Computed values

crystal	symmetry	system	theory	⁷⁵As NQCC [MHz]	net unpaired spin inside the atomic Voronoi polyhedron [electrons]
zinc-blende gallium(III) arsenide	#216	O_As-Ga_As complex, charge 0, spin 1/2, about C1 symmetry, nucleus: As with 4 Ga at 2.44 to 2.60 Å, 3.8 Å from the atom with the most spin	PBEsol on HSE06 geometries	-15.8	0.024